{"compound": "trigonal PdAuSnBi intermetallic", "space_group": "P3m1, #156", "method": "BEEF-vdW", "electronic DOS in a window of about ±0.4 eV centered on the Fermi energy [states/eV per atom]": 0.452}
{"compound": "rhombohedral Sr3Rh2Cu intermetallic", "space_group": "R-3c, #167", "system": "neutral Rh interstitial (Rh_i), 24-atom host supercell, chemical potentials taken from the elemental phases", "method": "DFT (PBEsol)", "E_form [eV]": 0.8}
{"compound": "tetragonal barium zinc aluminum silicide (BaZnAlSi2)", "space_group": "I-4m2, #119", "system": "(100) facet, 4.4 Å thick", "method": "DFT (LDA)", "remark": "doubtful: it includes the strain energy of another functional's geometry", "E_surf [J/m2]": 0.9}
{"compound": "tetragonal TiRh5Ga4 intermetallic", "space_group": "P4/mmm, #123", "system": "(110) facet, 4.2 Å thick", "method": "r²SCAN+SOC", "electronic DOS in a window of about ±0.2 eV centered on the Fermi energy [states/eV per atom]": 0.629}
{"compound": "trigonal ZrSn3S6Se2", "space_group": "P3m1, #156", "system": "substitutional As on the S site (AsS) (site 4 of 6), 1 in every 18 substituted", "method": "mTASK", "net spin magnetic moment per cell [μB]": 1, "largest single-site spin moment (m_max) [μB]": 0.365}
{"compound": "Zr3CP", "space_group": "Cmcm", "system": "(100) surface, 5.2 Å film", "method": "BLYP", "calculated band gap [eV]": 0.0}
{"compound": "tetragonal hafnium zirconium titanium nitride (Hf3Zr3TiN7)", "space_group": "I4mm, #107", "system": "substitutional P on the N site (PN) (site 5 of 7), with 14.3% phosphorus", "method": "hybrid DFT (HSE06)", "electronic DOS in a window of about ±0.4 eV centered on the Fermi energy [states/eV per atom]": 0.275}
{"compound": "tetragonal Rb2MgCl2Br2 (100) surface", "space_group": "I4/mmm, #139", "system": "12.5 Å thick", "method": "DFT (r2SCAN)", "E_surf [J/m2]": 0.2}
{"compound": "trigonal manganese chromium oxide (MnCr2O8)", "space_group": "P-3, #147", "system": "two-dimensional crystal, 2 monolayers", "method": "HISS", "electron affinity [eV]": 7.1}
{"compound": "ordered Ba0.5Sr0.5CuSi", "system": "thin (11-20)-oriented layer, about 8 Å thick, with cesium in place of the outermost barium", "method": "hybrid DFT (HSE06)", "remark": "doubtful: this k-mesh is coarse for a metal", "workfunction [eV]": 3.0}
{"compound": "tetragonal Nb5Mo4Co intermetallic", "space_group": "P4/mmm, #123", "system": "(110) facet, 9.0 Å thick", "method": "DFT (r2SCAN)", "workfunction [eV]": 4.5}
{"compound": "orthorhombic Sr2SiO4 (001) surface", "space_group": "Fddd, #70", "system": "9.7 Å thick", "method": "hybrid DFT (HSE06)", "nearest-neighbor distance averaged over all atoms [Å]": 1.870, "separation of the film's two opposite outermost atomic planes [Å]": 7.979, "shortest interatomic distance d_min [Å]": 1.633}
{"compound": "orthorhombic MgPdAu6 intermetallic", "space_group": "Fmmm, #69", "system": "(110) facet, 11.7 Å thick", "method": "DFT (r2SCAN)", "calculated band gap [eV]": 0.0}
{"compound": "hexagonal Ni2PTe2", "space_group": "P63/mmc, #194", "system": "two-dimensional crystal, 2 monolayers", "method": "PBEsol+DMFT", "largest long-lived d-shell local moment in the paramagnetic state [μB]": 0.055, "highest instantaneous on-site magnetic moment of the d electrons [μB]": 1.015, "quasiparticle mass enhancement 1/Z": 1.133}
{"compound": "AuSn4 intermetallic", "system": "thin (010)-oriented layer, about 12 Å thick, with antimony in place of the outermost tin", "method": "hybrid DFT (HSE06)", "calculated band gap [eV]": 0.0}
{"compound": "orthorhombic InB4P5", "space_group": "Imm2, #44", "system": "substitutional Al on the In site (AlIn), 1 in every 5 substituted", "method": "DFT (r2SCAN)", "electronic DOS in a window of about ±0.4 eV centered on the Fermi energy [states/eV per atom]": 0.038}
{"compound": "Sr2RuTlO6", "space_group": "C2/m", "method": "DFT (PBEsol)", "remark": "not the ground state; doubtful: the moment doesn't fit the electron count, so bands are partly filled on this k-mesh", "electronic DOS in a window of about ±0.4 eV centered on the Fermi energy [states/eV per atom]": 0.221, "spin polarization near E_F [%]": 62.54, "largest single-site spin moment (m_max) [μB]": 1.595}
{"compound": "cubic ordered BaTa0.5Nb0.5O3", "space_group": "Fm-3m, #225", "method": "DFT (LDA)", "ΔH_f [eV per atom]": -3.3}
{"compound": "CuHg2BS4", "space_group": "I-4", "method": "DFT (r2SCAN)", "V/N [Å^3/atom]": 19}
{"compound": "trigonal Ag2Cu intermetallic", "space_group": "P3m1, #156", "method": "DFT (PBEsol)", "electronic DOS in a window of about ±0.4 eV centered on the Fermi energy [states/eV per atom]": 0.272}
{"compound": "K2TlPO4", "space_group": "I-42m", "method": "SevenNet-l3i5 (machine-learned potential)", "V/N [Å^3/atom]": 19}
{"compound": "SrMg2InSn", "space_group": "I4mm", "system": "(100) surface, 4.7 Å film", "method": "hybrid DFT (HSE06)", "calculated band gap [eV]": 0.0}
{"compound": "rhombohedral Y2SbTe", "space_group": "R-3m, #166", "method": "PET-OMat-S (machine-learned potential)", "isotropic shear modulus μ (Hill approximation) [GPa]": 29.21, "polycrystalline Young's modulus (Hill) [GPa]": 75.55, "single-crystal elastic constant C11 [GPa]": 99.45, "single-crystal elastic constant C12 [GPa]": 34.94, "single-crystal elastic constant C13 [GPa]": 49.54, "single-crystal elastic constant C33 [GPa]": 81.65}
{"compound": "rhombohedral ordered Hf0.5Zr0.5As0.5P0.5", "space_group": "R3m, #160", "system": "neutral P interstitial (P_i), supercell size: 28 atoms", "method": "DFT (PBEsol)", "electronic DOS in a window of about ±0.4 eV centered on the Fermi energy [states/eV per atom]": 0.359}